hydroxylated β-Ga2O3(010) with a terminal-OH coverage of 5.8 per nm² and a bridging-OH coverage of 5.8 per nm², reaction O-H* + ZnMe2 → O-ZnMe* + CH4 (first ligand exchange), 1.37 nm² slab cell by HSE06-D3(BJ)//r²SCAN+rVV10 (remark: r2SCAN+rVV10 missed its lab check on barriers) => activation barrier (from the adsorbed state) 0.38 eV, transition-state energy (relative to the separated reactants) -0.36 eV, reverse barrier (from the adsorbed products) 1.74 eV, overall barrier (largest rise from any state to a later one, desorption included) 0.38 eV
(101)-oriented SiO2 in the α-cristobalite phase with a surface NH2 concentration of 4.9/nm², reaction N-H* + AlMe2(OiPr) → N-AlMe(OiPr)* + CH4 (first ligand exchange), 1.63 nm² slab cell by rev-vdW-DF2//r²SCAN+rVV10 (remark: r2SCAN+rVV10 missed its lab check on barriers; the surface is metastable, as it has a lower form) => activation barrier (from the adsorbed state) 1.31 eV, transition-state energy (relative to the separated reactants) -0.15 eV, reverse barrier (from the adsorbed products) 2.05 eV
β-Si3N4(0001) with 6.0 surface NH2 and 6.0 surface NH species per square nanometre, reaction N-HfCl(NH2)2* + NH3 → N-Hf(NH2)3* + HCl (co-reactant's ligand exchange; following N-H* + HfCl4 → N-HfCl3* + HCl and then N-HfCl3* + NH3 → N-HfCl2(NH2)* + HCl and then N-HfCl2(NH2)* + NH3 → N-HfCl(NH2)2* + HCl; the grafted Hf is bonded to one N and three NH2 of the surface), 1.50 nm² slab cell by rev-vdW-DF2//r²SCAN+rVV10 (remark: r2SCAN+rVV10 missed its lab check on barriers) => activation barrier (from the adsorbed state) 0.85 eV, transition-state energy (relative to the separated reactants) 0.40 eV, reverse barrier (from an intermediate) 0.86 eV, overall barrier (largest rise from any state to a later one, desorption included) 1.99 eV
hydroxylated (0001) surface of wurtzite ZnO with 5.6 bridging OH groups per nm², reaction SiMe3(NMe2) → SiMe3* + NMe2* (SiMe3(NMe2) = (dimethylamino)trimethylsilane), lateral cell area: 1.08 nm² by optB88-vdW//r²SCAN+rVV10 (remark: r2SCAN+rVV10 missed its lab check on barriers; includes a rearrangement of the surface; the polar slab has an unscreened field; the saddle may be that of another motion) => activation barrier (from the adsorbed state) 0.55 eV
amorphous WO3 with 4.1 OH/nm² (model of the native oxide on W), reaction MoOF4 → MoOF3* + F*, lateral cell area: 1.46 nm² by ωB97M-V//r²SCAN+rVV10 (remark: r2SCAN+rVV10 missed its lab check on barriers; one patch of a glass that a learned potential made; other bonds change too) => activation barrier (from the adsorbed state) 0.52 eV, transition-state energy (relative to the separated reactants) -0.51 eV
hydroxylated TiO2(001) (anatase), 4.7 terminal OH nm⁻², etch step HF(g) → F (on 1 Ti) + H (on 1 O) (HF splitting its H-F bond, starting over Ti and O), lateral cell area of 1.28 nm² by r²SCAN+rVV10 (remark: not checked against measurements) => activation barrier (from the adsorbed state) 0.14 eV, transition-state energy (relative to the separated reactants) -0.24 eV, reverse barrier 0.38 eV
GaN(000-1) surface with hydrogen adatoms, reaction SiH4(g) + H* → SiH3* + H2(g) (exchange with a surface group; the molecule's H atom bonds to the surface group's H atom, and the rest of the molecule stays on the surface) at a surface N atom, H-covered to 0.75 monolayer, 1.05 nm² periodic surface cell by ωB97M-V//r²SCAN+rVV10 (remark: not checked against measurements) => activation barrier (from the adsorbed state) 0.96 eV, transition-state energy (relative to the separated reactants) 0.49 eV, reverse barrier (from the adsorbed products) 0.92 eV, overall barrier (largest rise from any state to a later one, desorption included) 0.96 eV
clean Cu(111), reaction [C2F3O2]* + HfCp(NMe2)3 → NMe2* + [C2F3O2]Hf(C5H5)(NMe2)2* (HfCp(NMe2)3 = (cyclopentadienyl)tris(dimethylamido)hafnium) at a full inhibitor layer of CF3COOH (bound by CF3COOH → C2O2F3* + ½ H2; 6.1 per nm²), less one molecule per cell,, lateral cell area: 1.48 nm² by r²SCAN+rVV10 (remark: not checked against measurements; from a constrained structure, not a true saddle; the adsorbed precursor is ionized, so this holds only at about one per cell) => activation barrier (from the adsorbed state) 1.81 eV
slab of Si(111) whose top-layer atoms are each capped with one H, etch step (*Si)3Si• + ClF3(g) → (*Si)3SiF + ClF2(g) (the dangling bond taking F from ClF3), periodic slab with a lateral area of 1.15 nm² by r²SCAN+rVV10 (remark: this method missed its lab check on barriers; no saddle was found; semilocal DFT tends to lower or remove radicals' barriers) => activation barrier (from the start of the path) 0.00 eV
Si0.5Ge0.5(100)-(2×1), with one Cl on each dimer atom, reaction Cl* + Si2H6 → H* + SiH2(SiH3)Cl, 1.22 nm² cell by HSE06-D3(BJ)//r²SCAN+rVV10 (remark: r2SCAN+rVV10 missed its lab check on barriers; a lower path may exist; a lower, reacted state exists; one random arrangement of the alloy) => activation barrier (from the adsorbed state) 1.38 eV
Ge(100)-(2×1)-H with singly H-terminated dimer atoms, reaction Ge-H* + MoO2Cl2 → Ge-Cl* + MoHO2Cl (ligand's swap with surface hydrogen), 1.28 nm² slab cell by rev-vdW-DF2//r²SCAN+rVV10 (remark: not checked against measurements) => activation barrier (from the adsorbed state) 0.76 eV, transition-state energy (relative to the separated reactants) 0.38 eV, reverse barrier (from the adsorbed products) 0.17 eV, overall barrier (largest rise from any state to a later one, desorption included) 0.99 eV
non-crystalline Ta2O5 with 4.7 surface OH groups per square nanometer, reaction O-H* + MoCl5 → O-MoCl4* + HCl at a full inhibitor layer of butanethiol (bound by BuSH + OH* → C4H9S* + H2O; 3.1 per nm²), lateral cell area: 1.27 nm² by r²SCAN+rVV10 (remark: not checked against measurements; from a constrained structure, not a true saddle; one patch of a glass that a learned potential made; the reference layer relaxed to a lower form; the slab has a lower form) => activation barrier (from the adsorbed state) 0.89 eV
bare Ru(0001), reaction Hf(NMe2)4 → Hf(NMe2)3* + NMe2* (Hf(NMe2)4 = tetrakis(dimethylamido)hafnium) at a full inhibitor layer of CF3COOH (bound by CF3COOH → C2O2F3* + ½ H2; 6.3 per nm²), less one molecule per cell,, 1.57 nm² cell by optB88-vdW//r²SCAN+rVV10 (remark: not checked against measurements; the adsorbed precursor is ionized, so this holds only at about one per cell; the inhibitors move aside, over an unknown barrier) => activation barrier (from the adsorbed state) 2.12 eV
wurtzite CoO(0001) with 5.7 bridging OH per nm² (a model of cobalt's native oxide), reaction O-H* + MoOF4 → O-MoF4(OH)*, 1.40 nm² cell by rev-vdW-DF2//r²SCAN+rVV10 (remark: r2SCAN+rVV10 missed its lab check on barriers; a higher saddle may lie on the way; includes a rearrangement of the surface; other bonds change too; this method nearly closes the oxide's gap) => activation barrier (from the adsorbed state) 1.24 eV
amorphous Si2N2O surface with 1.7 NH2/nm², 3.4 OH/nm² and 3.4 NH/nm², etch step (*NH)2(*O)Si(OH) + HF(g) → (*NH)2(*O)SiF + H2O(g) (HF replacing OH), Si center, neighbors before reaction O (1.62 Å), O (1.66 Å), N (1.70 Å) and N (1.73 Å), scission of the 1.62 Å bond, 1.18 nm² cell by RPBE//r²SCAN+rVV10 (remark: r2SCAN+rVV10 missed its lab check on barriers; its edge-sharing tetrahedra may be unusually reactive; one patch of a glass that a learned potential made; one site of one small amorphous model; the surface is metastable, as it has a lower form) => activation barrier (from the adsorbed state) 1.37 eV, transition-state energy (relative to the separated reactants) 1.10 eV, reverse barrier (from the adsorbed products) 1.59 eV
hydroxylated monoclinic ZrO2(-111), with 2.3 terminal OH, 2.3 bridging OH and 2.3 H2O per nm², reaction O-H* + HfCl4 → O-HfCl3* + HCl (first ligand exchange), periodic cell with a 1.33 nm² cross section by rev-vdW-DF2//r²SCAN+rVV10 (remark: r2SCAN+rVV10 missed its lab check on barriers; a higher saddle may lie on the way; a lower path may exist; other bonds change too) => activation barrier (from the adsorbed state) 1.39 eV
clean Mo(110), reaction Mo(NtBu)2(NMe2)2 → C12H29MoN4* + H* (by C-H scission; Mo(NtBu)2(NMe2)2 = bis(tert-butylimido)bis(dimethylamido)molybdenum), lateral cell area: 1.54 nm² by rev-vdW-DF2//r²SCAN+rVV10 (remark: r2SCAN+rVV10 missed its lab check on barriers; a lower path may exist) => activation barrier (from the adsorbed state) 0.74 eV, transition-state energy (relative to the separated reactants) -3.92 eV
a-MoO3 with 4.1 OH/nm² (Mo native oxide model), reaction O-H* + MoO2Cl2 → O-MoO2Cl* + HCl, lateral cell area: 1.46 nm² by HSE06-D3(BJ)//r²SCAN+rVV10 (remark: r2SCAN+rVV10 missed its lab check on barriers; from a constrained structure, not a true saddle; one patch of a glass that a learned potential made) => activation barrier (from the adsorbed state) 1.07 eV, transition-state energy (relative to the separated reactants) 0.26 eV
clean W(110), reaction Ta(NtBu)(NMe2)3 → Ta(NMe2)3* + NtBu* (Ta(NtBu)(NMe2)3 = (tert-butylimido)tris(dimethylamido)tantalum), lateral cell area: 1.13 nm² by rev-vdW-DF2//r²SCAN+rVV10 (remark: r2SCAN+rVV10 missed its lab check on barriers; crowded by its periodic images) => activation barrier (from the adsorbed state) 0.78 eV, transition-state energy (relative to the separated reactants) -3.21 eV
otherwise bare Si(001)-2×1 with one Sb atom paired with the first atom in its dimer, reaction H* + H* → H2(g) (recombinative desorption) at neighbouring atoms of two dimers in one row (Si-H and Si-H), 2.36 nm² slab cell by rev-vdW-DF2//r²SCAN+rVV10 (remark: r2SCAN+rVV10 missed its lab check on barriers; a bare dimer is flat rather than buckled in some state) => activation barrier 2.02 eV, reverse barrier (from the adsorbed products) 0.02 eV
non-crystalline Al2O3 with 7.2 surface OH groups per square nanometer, reaction [C5H7O2]* + Mo(NtBu)2(NMe2)2 → NMe2* + [C5H7O2]Mo(NtBu)2(NMe2)* (Mo(NtBu)2(NMe2)2 = bis(tert-butylimido)bis(dimethylamido)molybdenum) at a full inhibitor layer of acetylacetone (enol) (bound by Hacac + OH* → C5H7O2* + H2O; 3.6 per nm²), less one molecule per cell,, lateral cell area: 1.11 nm² by rev-vdW-DF2//r²SCAN+rVV10 (remark: not checked against measurements; a lower path may exist; crowded by its periodic images; one patch of a glass that a learned potential made; the slab has a lower form) => activation barrier (from the adsorbed state) 2.77 eV
clean TiN(100) surface, reaction Ru(EtCp)(dmpd) → Ru(EtCp)* + dmpd* (Ru(EtCp)(dmpd) = (2,4-dimethylpentadienyl)(ethylcyclopentadienyl)ruthenium), lateral cell area: 1.16 nm² by optB88-vdW//r²SCAN+rVV10 (remark: r2SCAN+rVV10 missed its lab check on barriers; a higher saddle may lie on the way; crowded by its periodic images) => activation barrier (from the adsorbed state) 1.18 eV, transition-state energy (relative to the separated reactants) -0.01 eV
4H-SiC(000-1) with H on all other sites, reaction C2H5* → H* + C2H4(g) (β-hydride elimination; the group's β H atom goes to the C atom that bore the alkyl) at two neighbouring top atoms (C-C2H5 and C-H), 0.98 nm² slab cell by r²SCAN+rVV10 (remark: not checked against measurements; a lower path may exist) => activation barrier 4.01 eV, reverse barrier (from the adsorbed products) 3.27 eV
chlorinated monoclinic HfO2(-111) bearing 2.3 terminal Cl nm⁻² and 6.9 bridging Cl nm⁻², etch step *HfCl3 + HCl(g) → *HfCl3-Cl + H (on 1 O) (HCl splitting its H-Cl bond), lateral cell area of 1.31 nm² by RPBE//r²SCAN+rVV10 (remark: not checked against measurements; includes the strain of a crowded layer) => activation barrier (from the adsorbed state) 1.89 eV, transition-state energy (relative to the separated reactants) 1.92 eV, reverse barrier 0.30 eV, overall barrier (largest rise from any state to a later one) 1.92 eV
glassy phosphosilicate network of composition Si32P4O74 with 0.125 P atoms per Si, reaction P=O + NH3 → P(NH2)-OH of one molecule with one P=O bond, for one 1.45 Å P=O bond chosen for a low-energy transition state, attacked P bonded to 4 O, double-bonded O to 1 P by r²SCAN+rVV10 (remark: barely checked against measurements; the glass is a bond-switching model; other bonds change too; probably about 0.2 eV too low, to judge by coupled cluster on molecules; includes the molecule's move from another atom, where it may react more easily) => activation barrier (from the molecule's lowest state beside the bond) 1.62 eV
clean Al0.25Ga0.75N(10-10), reaction NH3(g) → NH2* + H* (dissociative adsorption; NH2 goes to the Ga atom and H to the N atom) at two bonded surface atoms (bare Ga and bare N), 1.29 nm² cell by ωB97M-V//r²SCAN+rVV10 (remark: r2SCAN+rVV10 missed its lab check on barriers; one random arrangement of the alloy; the adsorbed state is at another site) => activation barrier (from the adsorbed state) 1.24 eV
glassy InGaZnO4, reaction Ga-O + H2 → Ga-H + H-O of one molecule with one Ga-O bond, at one 1.89 Å bond between the attacked Ga (bonded to 5 O) and the leaving O (bonded to 2 Ga and 1 Zn, at 96° and 149° to the bond), selected for its low transition state by PBE0-D3(BJ) on r²SCAN+rVV10 geometries (remark: barely checked against measurements; a learned potential made the glass; other bonds change too; probably about 0.2 eV too low, to judge by coupled cluster on molecules; the search is unsure in glasses with a metal; reducing the cations instead may be far more favourable; includes the molecule's move from another atom, where it may react more easily; the attacked bond doesn't fully break) => activation barrier (from the molecule's lowest state beside the bond) 0.13 eV
clean (001) surface of silicon with 2×1 periodicity, reaction P (second layer) + Si (top layer) → P (top layer) + Si (second layer) (direct exchange between the top two layers; the two bonded atoms swap places directly, with no adatom or vacancy to help), 2.36 nm² slab cell by HSE06-D3(BJ)//r²SCAN+rVV10 (remark: not checked against measurements; a bare dimer is flat rather than buckled in some state; its electronic state is in doubt) => activation barrier 1.57 eV